Computed values

- manganese atom replacing nickel at the Σ3 [1-10](111) symmetric tilt grain boundary in NiAl of CsCl type, 1 solute atom per 0.57 nm²: r²SCAN (remark: not checked against measurements) segregation energy from a substitutional site in bulk NiAl (negative if bound) (most stable site) -0.41 eV